DFT results

FexLa1−xPd3 (x = 0.75) [Pm-3m, #221], randomly substituted solid solution
functional: r²SCAN
average nearest-neighbor distance d(Fe–Pd): 2.76 Å
average nearest-neighbor distance d(La–Pd): 2.89 Å

ZnInAsTe [R3m], F on Te's site
functional: HSE06
ε(+1/0) − Ev: 1.01 eV
Ec − ε(+1/0): 0.00 eV